DFT results

| Crystal | Space group | Functional | Hole effective mass (harmonic mean over directions) [m_e] |
|---|---|---|---|
| Cd2Si2P3As | C2 | LDA | 0.222 |
| BeZn3STe3 | R3m | PBEsol+U+SOC | 0.255 |